{"compound": "a free-standing (100) film of 6 cation layers cut from non-polar orthorhombic (Pbcn) Hf0.5Zr0.5O2", "system": "indexed on a 4.9 × 5.7 × 5.2 Å cell, Hf and Zr in alternate planes, at -3% biaxial strain, bare", "method": "r2SCAN+rVV10", "remark": "not checked against measurements; the film left that phase as it relaxed, and what it became depends on the search", "excess stress per face along the cell's 5.05 Å edge (positive if tensile) [N/m]": 2.06, "excess stress per face perpendicular to the cell's 5.05 Å edge (positive if tensile) [N/m]": 8.26, "magnitude of the shear excess stress per face along the cell's 5.05 Å edge [N/m]": 0.20}